Simulation summary

Q: What does r2SCAN+rVV10 give for tetragonal Sr3BiS4 (strontium bismuth sulfide) [I4/mmm]?
A: The reflectance (450 nm) is 11 %, the reflectance (550 nm) is 18 %, the reflectance (633 nm) is 62 % and the reflectance (650 nm) is 64 %.